{"compound": "AlRu", "space_group": "No. 221", "system": "La impurity, chemical potentials bounded by the elemental phases or spontaneous vacancy formation, competing compounds not considered", "method": "r2SCAN meta-GGA", "remark": "this method missed its lab check; this route is in doubt", "equilibrium activation energy for diffusion by the Ru vacancy mechanism, relative to its most stable site (Ru-rich limit) [eV]": 5.04, "Ru-rich equilibrium activation enthalpy of diffusion via V_Al, with its most stable site as the zero of energy [eV]": 5.29, "Al-rich equilibrium activation enthalpy of diffusion via V_Ru, with its most stable site as the zero of energy [eV]": 2.27, "equilibrium activation energy for diffusion by the Al vacancy mechanism, relative to its most stable site (Al-rich limit) [eV]": 8.22}